Computed values

otherwise H-terminated Si(110), band of the bend of GeH bonded to Ge and two Si (2 modes per cell) at the reacting site before the step GeH3* → GeH* + H2(g) (at two bonded surface atoms (Ge-GeH3 and Ge-H)), slab model with a cell area of 1.3 nm² / PBEsol (remark: not checked against measurements; rough, from few k-points) / integrated IR absorption intensity per cell, summed over both in-plane polarisations: 490 km/mol
OH-terminated amorphous SiO$_{2}$ (4.1 OH nm⁻²), band of the torsion of OH bonded to Si (the lower in wavenumber of 2 such; one mode per cell) at the reacting site after the step O-H* + SiMe3(NMe2) → O-SiMe2(NMe2)* + CH4, slab model with a cell area of 1.5 nm² / rev-vdW-DF2 (remark: not checked against measurements; one small patch, and a learned potential made the glass; the product may have lower forms) / infrared intensity per cell for polarization perpendicular to the surface: 0.0 km/mol
β-Si3N4(0001) with 6.0 NH2 and 6.0 NH per nm², band of the umbrella of CH3 bonded to N (6 modes per cell) at the reacting site after the step N-H* + Hf(NMe2)4 → N-Hf(NMe2)3* + HNMe2, 1.5 nm² cell / rev-vdW-DF2 (remark: not checked against measurements; the product may have lower forms) / infrared intensity per cell for polarization perpendicular to the surface: 0.8 km/mol